Simulation summary

| Crystal | Space group | Functional | Remark | Formation energy [eV/atom] |
|---|---|---|---|---|
| Ba2Au5Ga | I4mm | HSE06 | doubtful: it includes the strain energy of another functional's geometry | -0.5 |
| TaMnTe2 | P21/c | rVV10 | - | -0.2 |
| La$_{4}$PdPtN$_{4}$ | Cmmm, no. 65 | PBEsol | - | -1.3 |
| V$_{4}$AlB$_{5}$ | Amm2, no. 38 | PET-MAD-S 1.6 (machine-learned potential) | - | -0.7 |